First-principles data

crystal & symmetry & theory & remark & result \\
\hline
CsAuF$_6$ & R-3 & PBEsol & - & volume 18.3 Å³ per atom \\
Fr2AsIBr4 & I4mm & HSE06 & - & mean electron mass 0.90 electron masses \\
BeCd$_2$ZnSe$_4$ & R3m & PET-MAD-S 1.6 (machine-learned potential) & without LO-TO splitting & top optical phonon 533 cm⁻¹ \\
CaNiZn & Imma & PBEsol & - & resistivity at 300 K 22.6 μΩ cm \\